DyCu4In (space group F-43m, #216), silver substitutional on indium (Ag_In), sublattice concentration 1/4 | GGA-PBEsol (remark: doubtful: the run may have ended in a false, metastable or unconverged electronic or spin state) | mean density of states in a window of roughly ±0.4 eV centred on E_F 1.231 states/eV per atom | spin polarisation near the Fermi level -69.70 % | net magnetic moment of the simulation cell (spin only) 19.28 μB | maximum local spin moment 4.749 μB
BaPd2Al (space group R-3m, #166), lead substitutional on aluminum (Pb_Al), sublattice concentration 1/8 | LDA (remark: doubtful: it includes the strain energy of another functional's geometry) | substitution energy E_sub 1.15 eV
V4Ni2Pd (space group Cmmm, #65) | r²SCAN | mean density of states in a window of roughly ±0.4 eV centred on E_F 1.036 states/eV per atom | alloy formation enthalpy from the P6/mmm parent compounds V4Ni3 and V4Pd3 7.22 meV per atom
CaPtP (space group P-6m2, #187), (11-20) slab, 22.1 Å thick | optB86b-vdW (remark: doubtful: it includes the strain energy of another functional's geometry) | specific surface energy 1.37 J/m²
La2ScZrAs4 (space group P2/m, #10) | HSEsol | mean density of states in a window of roughly ±0.4 eV centred on E_F 0.235 states/eV per atom
TiTa8 (space group I4/mmm, #139), (100) slab, 9.8 Å thick | vdW-DF | mean density of states in a window of roughly ±0.2 eV centred on E_F 0.869 states/eV per atom
PtCuZn3 (space group C2/c, #15) | GGA-PBEsol | ΔE_f -0.30 eV per atom
TiTaRuAl5 (space group P4/mmm, #123), neutral hydrogen interstitial (H_i), 32-atom cell, chemical potentials of the pure elements | HSE06 (remark: doubtful: it includes the strain energy of another functional's geometry) | formation enthalpy 0.24 eV
Ta3WRu2 (space group Imma, #74) | r²SCAN+D3(BJ)-ATM | mean density of states in a window of roughly ±0.4 eV centred on E_F 0.673 states/eV per atom
InAlAs2 (space group P3m1, #156), (11-20) slab, 4.1 Å thick | LDA | calculated E_g (direct) 1.955 eV
alpha-magnesium sesquicarbide, (100) slab, 15.8 Å thick | PBEsol+D3(BJ) | conduction band minimum below the vacuum level 3.43 eV
Au2AgIn2 (space group Pmmn, #59) | r²SCAN | atomic volume 21.2 Å^3/atom
CaZn6Ge2 (space group P4/mmm, #123) | r²SCAN | a-axis lattice constant 4.041 Å | c 9.330 Å | volumetric mass density 6.297 g/cc | average nearest-neighbor distance ⟨d_NN⟩ 2.655 Å | mean nearest-neighbour (NN) distance of zinc for a coordination number of 6 2.673 Å
Ga2AlB2As5 (space group Cm), C substituting for B (site 1 of 2), 1 in 12 | HSE06 (remark: doubtful: it includes the strain energy of another functional's geometry) | substitution energy E_sub 3.34 eV
Hg2ZnSe3 (space group P3m1, #156), (11-20) slab, 6.3 Å thick | r²SCAN | average nearest-neighbor distance ⟨d_NN⟩ 2.515 Å | extent of the slab's atomic coordinates along the surface normal 4.767 Å | shortest interatomic contact 2.393 Å
HfTi4MoN6 (space group C2/m, #12), (100) slab, 9.1 Å thick | HSE06 | work function φ 3.38 eV